| Compound | Symmetry | System | experimental value | Method | Remark | Result |
|---|---|---|---|---|---|---|
| monoclinic Ga2Al2GeO8 | C2/m | - | - | PBEsol | - | direction-averaged hole mass m_h (harmonic mean) 3.564 mₑ; G_VRH 83.82 GPa; isotropic Young's modulus in the Voigt–Reuss–Hill (VRH) scheme 216.7 GPa; polycrystalline Poisson's ratio ν (Hill average) 0.293; polycrystalline P-wave velocity 7.745 km/s |
| PbSb2O6-type SrSb2O6 | P-31m | -2% strain applied along the [0001] axis | - | PBEsol | - | direction-averaged hole mass m_h (harmonic mean) 3.342 mₑ; strain energy per atom 1.780 meV per atom; uniaxial stress (tension positive) -1.706 GPa |
| tetragonal ScSi2NbO8 | I-4m2 | (001) plane strained biaxially by +3.6%, remaining dimensions unchanged | - | RPBE | - | direction-averaged hole mass m_h (harmonic mean) 2.330 mₑ |
| orthorhombic NaLiGa2Se4 | C2221 | +1.5% axial strain along [010] at fixed cross-section | - | r2SCAN+D3(BJ)-ATM | - | direction-averaged hole mass m_h (harmonic mean) 0.770 mₑ |
| tetragonal HfZr2TiO8 | P-42m | (001) plane strained biaxially by -1.5% | - | PBEsol | doubtful | direction-averaged hole mass m_h (harmonic mean) 2.463 mₑ |
| ilmenite-type MnNiO3 | - | - | - | PBEsol | doubtful | direction-averaged hole mass m_h (harmonic mean) 1.381 mₑ |
| Sc4In3N7 | C2/m | - | - | PBE | - | direction-averaged hole mass m_h (harmonic mean) 0.490 mₑ; G_VRH 112.3 GPa; isotropic Young's modulus in the Voigt–Reuss–Hill (VRH) scheme 279.0 GPa; polycrystalline Poisson's ratio ν (Hill average) 0.242; polycrystalline P-wave velocity 7.371 km/s |
| trigonal Ga5AlN6 | P31m | - | - | PBE | - | direction-averaged hole mass m_h (harmonic mean) 0.456 mₑ |
| monoclinic GeSi2N4 | Pm | (100) plane strained biaxially by -3.6% | - | LDA | doubtful | direction-averaged hole mass m_h (harmonic mean) 3.175 mₑ; strain energy per atom 40.03 meV per atom |
| ferroelectric orthorhombic ZrO2 | - | (100) plane strained biaxially by -1% | - | LDA | - | direction-averaged hole mass m_h (harmonic mean) 1.878 mₑ |
| cubic Pb2SnTiO6 | Fm-3m | at a pressure of 6 GPa | - | PBEsol | - | direction-averaged hole mass m_h (harmonic mean) 0.503 mₑ |
| trigonal Al3B5N6P2 | P3m1 | - | - | rVV10 | doubtful: the gap is so narrow that the bands may be inverted | direction-averaged hole mass m_h (harmonic mean) 0.116 mₑ |
| PbZnI4 | P3m1 | -2.4% biaxial strain in the (0001) plane | - | PBE+D3(BJ) | - | direction-averaged hole mass m_h (harmonic mean) 0.820 mₑ; strain energy per atom 6.352 meV per atom; average in-plane stress (σ_xx + σ_yy)/2 (tensile > 0) -1.207 GPa |
| rhombohedral MgCdGeSiO6 | R3 | (0001) plane strained biaxially by -1.5% | - | PBEsol | doubtful | direction-averaged hole mass m_h (harmonic mean) 1.912 mₑ |
| rhombohedral Ga5PAs4 | R3m | - | - | r2SCAN+D3(BJ) | - | direction-averaged hole mass m_h (harmonic mean) 0.149 mₑ |
| tetragonal SnAl2HfO6 | P4/mmm | - | - | r2SCAN | doubtful | direction-averaged hole mass m_h (harmonic mean) 0.382 mₑ |
| tetragonal HfZr3O8 | I-42m | at a pressure of 3 GPa | - | PBE | doubtful | direction-averaged hole mass m_h (harmonic mean) 1.572 mₑ |
| rhombohedral AgAlO2 | R3m | at a pressure of 1.5 GPa | - | PBE | doubtful | direction-averaged hole mass m_h (harmonic mean) 1.356 mₑ |
| tetragonal Li2MnF6 | P42/mnm | (001) plane strained biaxially by -2.4% | - | RPBE | - | direction-averaged hole mass m_h (harmonic mean) 6.022 mₑ; max. atomic spin moment m_s 2.641 μ_B |
| ZrTi3O8 | P2/m | +3% biaxial strain in the (100) plane | - | GFN1-xTB (tight binding) | - | direction-averaged hole mass m_h (harmonic mean) 0.932 mₑ; strain energy per atom 13.14 meV per atom; average in-plane stress (σ_xx + σ_yy)/2 (tensile > 0) 6.996 GPa |
| hexagonal diamond Si | - | +2.4% axial strain along [0001] at fixed cross-section | unstrained Si (phase not stated): hole mass = 0.16 m_e (smallest effective mass) | PBEsol | - | direction-averaged hole mass m_h (harmonic mean) 0.258 mₑ; strain energy per atom 7.313 meV per atom; uniaxial stress (tension positive) 4.800 GPa |
| hexagonal GeSiO4 | P63 | (0001) plane strained biaxially by -1.5% | - | PBE | - | direction-averaged hole mass m_h (harmonic mean) 2.148 mₑ; strain energy per atom 1.898 meV per atom; average in-plane stress (σ_xx + σ_yy)/2 (tensile > 0) -1.116 GPa |
| WMoSe2Te2 | P-6m2 | - | - | PBE+D3(BJ) | - | direction-averaged hole mass m_h (harmonic mean) 0.588 mₑ |
| tetragonal CdInGaSe4 | I-4 | - | - | PBE | - | direction-averaged hole mass m_h (harmonic mean) 0.314 mₑ |
| monoclinic HfZrSn2S8 | C2/m | +1% axial strain along [010] at fixed cross-section | - | PBE | doubtful: the gap is so narrow that the bands may be inverted | direction-averaged hole mass m_h (harmonic mean) 0.363 mₑ |
| rhombohedral AlB2N3 | R32 | - | - | rVV10 | doubtful | direction-averaged hole mass m_h (harmonic mean) 1.168 mₑ |
| tetragonal Mg2STe | P4/mmm | at a pressure of 2 GPa | - | PBE | doubtful | direction-averaged hole mass m_h (harmonic mean) 0.361 mₑ |
| tetragonal KScAg4O4 | I-4m2 | at a pressure of 20 GPa | - | mBJ | - | direction-averaged hole mass m_h (harmonic mean) 1.605 mₑ |
| tetragonal LiAgIn2Te4 | I-4 | - | - | PBEsol | - | direction-averaged hole mass m_h (harmonic mean) 0.229 mₑ |
| cubic CsSnBr3 | Pm-3m | - | - | LDA (VWN) | - | direction-averaged hole mass m_h (harmonic mean) 0.047 mₑ |
| tetragonal BaCaHf2O6 | P4/mmm | at a pressure of 5 GPa | - | GLLB-SC | doubtful | direction-averaged hole mass m_h (harmonic mean) 1.649 mₑ |
| monoclinic Y2AlVO7 | Cm | - | - | PBE | doubtful | direction-averaged hole mass m_h (harmonic mean) 4.913 mₑ |